Within WC, BiTi2Sb3 [Fmm2] is found to have a density of states within about 0.2 eV of the Fermi level of 0.373 states/eV per atom.
Sn4Cu2VZr [P4mm] was studied in r2SCAN, where its density of states within about 0.2 eV of the Fermi level equals 0.353 states/eV per atom, its shear modulus (Hill average) equals 44.33 GPa, its Young's modulus (Hill average) equals 116.5 GPa, its elastic constant C11 equals 170.1 GPa, its elastic constant C12 equals 81.00 GPa and its elastic constant C13 equals 72.97 GPa.
Within LDA (VWN), NbSiSe [P4/nmm] is found to have a density of states within about 0.2 eV of the Fermi level of 0.444 states/eV per atom.
Within PBEsol, CaAuAg3 [I4mm] (on the lattice of CaAuCd3) is found to have a density of states within about 0.2 eV of the Fermi level of 0.406 states/eV per atom, a shear modulus (Hill average) of 14.36 GPa, a Young's modulus (Hill average) of 38.38 GPa, an elastic constant C11 of 48.19 GPa, an elastic constant C12 of 28.58 GPa and an elastic constant C13 of 34.00 GPa.
Sn2PbSi5 [Cmm2] was studied in WC, where its density of states within about 0.2 eV of the Fermi level equals 0.082 states/eV per atom.
Within r2SCAN, Y4AsN2Se [P2/m] is found to have a density of states within about 0.2 eV of the Fermi level of 0.241 states/eV per atom, a shear modulus (Hill average) of 74.40 GPa, a Young's modulus (Hill average) of 183.8 GPa, a Poisson's ratio (Hill average) of 0.235, a longitudinal speed of sound in a polycrystal of 6.050 km/s and a transverse speed of sound in a polycrystal of 3.560 km/s.
Within PBEsol, Ba2In5Al3 [P-4m2] (at 1.5 GPa) (remark: doubtful) is found to have a density of states within about 0.2 eV of the Fermi level of 0.263 states/eV per atom.
NiCu6Al [P4/mmm] was studied in LDA, where its density of states within about 0.2 eV of the Fermi level equals 0.414 states/eV per atom.
A two-dimensional structure of Ge2S3Te (+0.8% biaxial strain in its plane) was studied in r²SCAN+rVV10, where its density of states within about 0.2 eV of the Fermi level equals 0.206 states/eV per atom.
AlPt4 [I4/m] was studied in HSE06, where its density of states within about 0.2 eV of the Fermi level equals 0.639 states/eV per atom.
Within MS1, Cr3Si-type PtMo3 is found to have a density of states within about 0.2 eV of the Fermi level of 1.014 states/eV per atom.
Within r2SCAN, In2NiPd6 [C2/m] is found to have a density of states within about 0.2 eV of the Fermi level of 0.569 states/eV per atom.
Zn5NiTi [P4/mmm] (+2.4% biaxial strain in the (001) plane, other dimensions held) was studied in r2SCAN, where its density of states within about 0.2 eV of the Fermi level equals 0.430 states/eV per atom and its mean in-plane stress, positive in tension equals 4.899 GPa.
Within PBEsol, IrBaK2O5 [Immm] (+1% biaxial strain in the (001) plane) is found to have a density of states within about 0.2 eV of the Fermi level of 0.748 states/eV per atom, an energy relative to the unstrained cell of 1.937 meV/atom and a mean in-plane stress, positive in tension of 2.174 GPa.
Cu3Ta [P-6m2] was studied in r2SCAN, where its density of states within about 0.2 eV of the Fermi level equals 0.506 states/eV per atom, its mean Fermi velocity equals 5.481 10⁵ m/s, its shear modulus (Hill average) equals 37.70 GPa, its Young's modulus (Hill average) equals 104.6 GPa, its elastic constant C11 equals 194.6 GPa and its elastic constant C12 equals 154.8 GPa.
Within LAK, BaSbAs [P2_1/m] (remark: doubtful) is found to have a density of states within about 0.2 eV of the Fermi level of 0.282 states/eV per atom.
Li3YBi2 [P-3m1] was studied in PBEsol, where its density of states within about 0.2 eV of the Fermi level equals 0.090 states/eV per atom.
Within r2SCAN, Sr2Rh2Ni [Immm] is found to have a density of states within about 0.2 eV of the Fermi level of 0.806 states/eV per atom.
SnKTe2 [I4/mcm] was studied in HLE17, where its density of states within about 0.2 eV of the Fermi level equals 0.356 states/eV per atom.
Within SCAN, Sc2SiSe [R-3m] is found to have a density of states within about 0.2 eV of the Fermi level of 0.182 states/eV per atom and a mean Fermi velocity of 5.553 10⁵ m/s.
Pt2PdSi4 [R-3m] was studied in PBEsol, where its density of states within about 0.2 eV of the Fermi level equals 0.332 states/eV per atom.
Within r²SCAN+SOC, Al5W [R32] (+1% biaxial strain in the (10-10) plane) is found to have a density of states within about 0.2 eV of the Fermi level of 0.257 states/eV per atom, an energy relative to the unstrained cell of 2.885 meV/atom and a mean in-plane stress, positive in tension of 3.042 GPa.
Within TM, antiperovskite Cu4N is found to have a density of states within about 0.2 eV of the Fermi level of 0.336 states/eV per atom.
MoTa6 [I4/mmm] (-3% biaxial strain in the (110) plane) was studied in r2SCAN, where its density of states within about 0.2 eV of the Fermi level equals 1.110 states/eV per atom, its energy relative to the unstrained cell equals 30.01 meV/atom and its mean in-plane stress, positive in tension equals -9.430 GPa.
Within PBEsol, CoB [I4_1/amd] is found to have a density of states within about 0.2 eV of the Fermi level of 0.713 states/eV per atom.
Si7C [Pm] was studied in v2-sregTM, where its density of states within about 0.2 eV of the Fermi level equals 0.066 states/eV per atom.
BaEuCu2Se2F2 [P4mm] (+2% biaxial strain in the (001) plane) was studied in PBEsol, where its density of states within about 0.2 eV of the Fermi level equals 1.027 states/eV per atom, its spin polarisation near the Fermi level equals 98.93 %, its largest spin moment on one atom equals 6.627 μB, its energy relative to the unstrained cell equals 3.671 meV/atom and its mean in-plane stress, positive in tension equals 1.687 GPa.
Within r2SCAN, SnTe2 [Pnnm] is found to have a density of states within about 0.2 eV of the Fermi level of 0.314 states/eV per atom.
2H-TaS2 was studied in rVV10, where its density of states within about 0.2 eV of the Fermi level equals 0.828 states/eV per atom.
Ni3Cu2Ga [Cmmm] (+3% uniaxial strain along [001], other dimensions held) was studied in LDA, where its density of states within about 0.2 eV of the Fermi level equals 0.614 states/eV per atom.
Within HSE06, HfAgSi2 [P4/nmm] (remark: doubtful: the k-mesh, or the interpolation on it, may be too coarse) is found to have a density of states within about 0.2 eV of the Fermi level of 0.375 states/eV per atom.
Ru3TaTi2 [Cmmm] was studied in LDA (VWN), where its density of states within about 0.2 eV of the Fermi level equals 0.698 states/eV per atom.